Gd₂Zn₁₇ (space group P6₃/mmc) by r2SCAN meta-GGA → net magnetic moment μ 0.01 μB per atom